Simulation summary

## substitutional rhenium on an titanium site in a-Ti42Si8N50, average over sites
PBEsol on r²SCAN geometries results
remark: not checked against measurements; a learned potential made the glass
formation energy of the substitutional atom, bulk Re and Ti references: 3.06 eV

## diamond(110) with H covering the rest of the surface, reaction SiH3* → SiH2* + H* (decomposition of an adsorbed fragment; the group's H moves to a surface C atom that is bonded to its site) at two bonded surface atoms (C-SiH3 and bare C), in-plane supercell area of 1.07 nm²
HSE06-D3(BJ)//r²SCAN+rVV10 with a CCSD(T) cluster correction results
remark: r2SCAN+rVV10 missed its lab check on barriers; the reference surface relaxed to a lower form
Ea: 1.11 eV
Ea,rev: 1.33 eV

## (110) surface of molybdenum with a 2×1 superstructure of oxygen in threefold hollows at half-monolayer coverage, N atom (in C2H6N; bonded to 2 C, and to 2 Mo of the surface) of reacted Ta(NMe2)5 (split into C8H24N4Ta (on Mo and O) and C2H6N (on Mo)), adsorption density 0.89 nm⁻²
PBEsol ΔSCF on r²SCAN+rVV10 geometries results
remark: not checked against measurements; other products may be lower
core-level N 1s binding-energy shift (relative to N bonded to 2 C and Ta in gaseous Ta(NMe2)5, a mean over 5 such atoms, after adding the adsorbate-free surface's work function): 0.68 eV

## Pt(CH3)3Cp adsorbed on Si-terminated PtSi(011) (axes b < a < c) precovered with 5.7 I per nm², in-plane cell area 1.58 nm²
rev-vdW-DF2 results
remark: this method missed its lab check on clean surfaces; it binds differently on the clean surface
ΔE_ads relative to the clean surface (positive = weaker adsorption): 0.40 eV

## In(CH3)3···CH3SH precursor complex on the gas-phase protolysis pathway to In(CH3S)(CH3)2 + CH4, total electron spin 0
ωB97X-D3(BJ) results
entropy difference ΔS vs. free reactants (298 K, 1 bar): -148.7 J/(mol K)
Hirshfeld partial charge summed over the first reactant's atoms: -0.23 e

## Pd at one N site 2.1 Å deep in the TiN(100) slab
r²SCAN+rVV10 on rescaled rev-vdW-DF2 geometries results
remark: the same calculation in rev-vdW-DF2 missed its lab check on pure metals
replacement energy of N by Pd, with solid Pd as the Pd source and gaseous NH3 minus 3/2 H2 as the N reservoir: 6.40 eV
ΔE_seg (this site minus the equivalent site at 4.3 Å depth): -0.13 eV

## non-crystalline GeS2, one NH3 molecule, guest in the most stable position of one cell, its centre 2.81 Å from the nearest atom of the empty glass, nearest guest–host pair N–Ge at 2.00 Å
r²SCAN+rVV10 results
remark: not checked against measurements; a learned potential made the glass; bonds of the glass change
energy of solution from the gas phase (negative if energetically favourable): -1.26 eV
zero-point vibrational energy (ZPVE) correction to the solution energy: 0.13 eV

## CH3CHNCH3 on the θ-CuAl2(101) surface terminated by Al and Cu
rev-vdW-DF2 results
remark: this method missed its lab check on binding energies
ΔG_ads (harmonic approximation, 200 °C, 10 Pa): 0.06 eV
ΔG_ads (harmonic approximation, 300 °C, 10 Pa): 0.35 eV
ΔG_ads (harmonic approximation, 400 °C, 10 Pa): 0.63 eV

## HfO2(001) (monoclinic, hydroxylated, bridging OH at 7.6 nm⁻²), F atom (bonded to Hf of the surface) of reacted ClF3 (split into ClF2 (on Hf and O) and F (on Hf)), adsorption density 0.95 nm⁻²
r²SCAN ΔSCF on r²SCAN+rVV10 geometries results
remark: not checked against measurements; other products may be lower
EB(F 1s) minus mean EB of the 3 F bonded to Cl in gaseous ClF3: -4.51 eV
ΔEIS(F 1s) relative to F bonded to Cl in gaseous ClF3, averaged over 3 such F atoms: -3.42 eV
ΔEFS(F 1s) relative to the mean over 3 F atoms bonded to Cl in gaseous ClF3: -1.09 eV

## interstitial fluorine in amorphous indium gallium oxide (In:Ga = 3:1), site where it relaxes to a fluoride ion in the -1 charge state, F coordinated to Ga (1.98 Å) and In (2.24 Å), Fermi level at the CBM, relative to ½F2
r2SCAN results
remark: a learned potential made the glass; not checked against measurements; one site in one model; includes a lasting rearrangement of the glass
formation energy of the defect in the -1 charge state: -2.77 eV

## interstitial O in the W(100) subsurface, most stable subsurface site at depths of 2.15 to 4.3 Å, 1.2 O per nm²
r²SCAN+rVV10 on rescaled rev-vdW-DF2 geometries results
remark: the same calculation in rev-vdW-DF2 missed its lab check on pure metals
O incorporation energy referenced to gaseous H2O minus H2 (negative means exothermic): 2.87 eV
relative energy vs. surface O: 4.73 eV

## α-cristobalite SiO2(101) surface with 4.9 single silanol groups per nm², band of the antisymmetric Mo-Cl stretch of Cl bonded to Mo (mixed with the skeletal bend at Mo bonded to two Cl, N and two O; one mode per cell) at the reacting site after the step O-MoOCl3* + NH3 → O-MoOCl2(NH2)* + HCl (earlier: MoOCl4 binds at O-H and loses Cl as HCl), in-plane cell area of 1.6 nm²
r²SCAN+rVV10 results
remark: the product may have lower forms
⟨d⟩ of the stretching bonds: 2.392 angstrom
Cartesian IFC between the bonded atoms in the bond direction: 7.0 eV/Å²

## phosphosilicate glass with one P to eight Si (modelled as Si32P4O74), reaction Si-O + H2S → Si-SH + H-O of one molecule with one Si-O bond, at one 1.62 Å bond picked for a low transition state, with the attacked Si bonded to 4 O, and the leaving O to 2 Si at an angle of 132° to the bond, at the transition state
r²SCAN+rVV10 results
remark: the glass is a bond-switching model
net Bader charge of the silicon atom under attack: 3.14 e
QTAIM charge of the leaving O atom: -1.51 e
net Bader charge on the reacting molecule's S: -0.44 e
AIM charge on the hydrogen atom being transferred: 0.44 e

## transition state of the gas-phase oxidative addition Ir(EtCp)(CO) + SiH2Cl2 → Ir(SiH2Cl)(EtCp)Cl(CO), on the S = 1 surface
ωB97X-D3(BJ) results
breaking silicon–chlorine bond distance: 2.72 angstrom
Si–Cl Mayer BO (bond being broken): 0.30
forming Ir–Si bond length: 2.34 angstrom
Mayer bond order (MBO) of the Ir–Si bond being formed: 0.84
forming Ir–Cl bond length: 2.71 angstrom
Mayer bond order (MBO) of the Ir–Cl bond being formed: 0.48

## amorphous In-Ga oxide (In:Ga = 1:1), O atom (bonded to 4 In; 3.61 Å from the defect) at an O vacancy with one H 4.3 Å away (charge -1; as H on metal; the missing O was bonded to 1 In and 2 Ga; the metals nearest to the vacant site are Ga at 1.6 Å, Ga at 1.7 Å, In at 1.8 Å, Ga at 2.7 Å and Ga at 4.2 Å)
HSE06 on r²SCAN geometries results
remark: such values missed their lab check; a learned potential made the glass; metals trap two of the electrons, and in HSE06 such forms are almost never as stable as charge +1
¹⁷O C_Q: -1.05 MHz

## bare θ-TaN(0001), ending in Ta, ordered monolayer of the phosphonic acid C4H11O3P (R-PO(OH)2 → RPO3H* + ½ H2, R = butyl), 4.48 molecules/nm², 1 per cell
BEEF-vdW on rev-vdW-DF2 geometries results
remark: not checked against measurements; the uncoated surface has a lower, rebuilt form
average reaction energy per adsorbate (uncoated surface and gas as reference, negative = favourable): -2.84 eV